SnAuSb in P213, no. 198, (001) surface, 10.0 Å film by r²SCAN => calculated energy band gap 0.00 eV
Cd4HgSeTe4 in Imm2, (010) surface, 11.4 Å film by HSE12 => calculated energy band gap 1.77 eV
Sn2PtPdS8 in P-1, no. 2 by LDA => calculated energy band gap 0.51 eV
MnS2O6F2 in P-3, sheet, 1 layer by HISS => calculated energy band gap 7.38 eV
V2Al3 in P4/m by HSE => calculated energy band gap 0.00 eV
GaIn3ScN5 in Imm2, no. 44, (100) surface, 5.2 Å film by r2SCAN+D3(BJ)-ATM (remark: doubtful: the gap is so narrow that the bands may be crossed or inverted) => calculated energy band gap 0.02 eV
PtY3 in Pnma, no. 62, (100) surface, 3.5 Å film by HSE => calculated energy band gap 0.00 eV
ZnNi3O7 in R-3, no. 148 by GGA-PBEsol => calculated energy band gap 0.77 eV
Cu5Sn in Cmmm, (100) surface, 3.8 Å film by WC => calculated energy band gap 0.00 eV; vs experiment: bulk Cu5Sn (phase not stated): band gap = 0 eV (metallic, no gap)
Ga2S2Se in I41md, no. 109 by r²SCAN => calculated energy band gap 2.91 eV
cesium tetrafluoroarsenate(III) in C2, no. 5, (100) surface, 11.4 Å film by r²SCAN => calculated energy band gap 5.23 eV
MgCd2SSe2 in Cmc21, (100) surface, 12.6 Å film by HSE03 => calculated energy band gap 2.68 eV
Ni3Nb, (0001)-cut slab, about 13 Å thick by HSE => calculated energy band gap 0.00 eV
Ba3SnCl2, (010) film, about 10 Å thick (on the ordered crystal's own axes) by BLYP => calculated energy band gap 0.00 eV
orthorhombic CoMnGe, (010) surface, 3.7 Å film by HSEsol => calculated energy band gap 0.00 eV
Hf2ZrNi4Ge2Si2 in Imm2 by r2SCAN+rVV10 => calculated energy band gap 0.00 eV
ZrAu2Al2 in P4/nmm by HSE => calculated energy band gap 0.00 eV
Hf2Zr2TiN5 in I4mm, (110) surface, 6.7 Å film by HSE => calculated energy band gap 0.00 eV
In2Rh4LaCa in P-6m2, no. 187, (11-20) surface, 9.1 Å film by HSE => calculated energy band gap 0.00 eV
GaZnNi2Sc4 in R-3m, no. 166, (10-10) surface, 3.9 Å film by HSEsol => calculated energy band gap 0.00 eV
PtNbSi in Pnma, no. 62, (001) surface, 14.7 Å film by HSE12 => calculated energy band gap 0.00 eV
BiCuSr in R3m, no. 160, (11-20) surface, 6.9 Å film by r²SCAN => calculated energy band gap 0.19 eV
PdPbBa2O4 in I4/mmm, no. 139 by GGA-PBEsol => calculated energy band gap 0.00 eV
Ag9Cu in P4/m, (110) surface, 4.5 Å film by HSE => calculated energy band gap 0.00 eV